amorphous InGaZnO4, Ga atom (bonded to 4 O at 1.83 to 1.90 Å), defect-free, melt-quenched sample 7
functional: r2SCAN with semicore states
remark: such values missed their lab check; a learned potential made the glass
gallium-71 quadrupolar coupling C_Q: -15.9 MHz